Simulation summary

An O atom (neighbours Zn at 2.09 Å (which has 5 O), Ga at 2.11 Å (5 O), In at 2.14 Å (5 O), In at 2.18 Å (5 O)) in am-InGaZnO4 (quenched structure 2, no defects) was studied in HSE06 ΔSCF on r2SCAN geometries (remark: not checked against measurements; a learned potential made the glass), where its O 1s chemical shift in binding energy, referenced to the average of all O sites in the defect-free film equals -0.37 eV.

Within r2SCAN ΔSCF on r2SCAN+rVV10 geometries, an O atom (in C6H19HfInN3O2; bonded to Hf and In; accepting an H bond from O) of the adsorbed product of the step In-O-H* + Hf(NMe2)4 → In-O-Hf(NMe2)3* + HNMe2 (earlier: InMe3 binds at O-H and loses Me as CH4, then H2O replaces the grafted group's Me with OH, releasing CH4 (twice)) on α-cristobalite SiO2(101) with 4.9 single silanols per nm² (coverage 0.61 per nm²) (remark: not checked against measurements; the product may have lower forms) is found to have an O 1s CLS relative to O coordinated to 2 H in an isolated H2O molecule of -3.86 eV, an initial-state contribution to the O 1s core-level shift relative to O bonded to 2 H in gas-phase H2O of 0.07 eV and an O 1s core-level shift minus its initial-state part, relative to O bonded to 2 H in gas-phase H2O of -3.93 eV.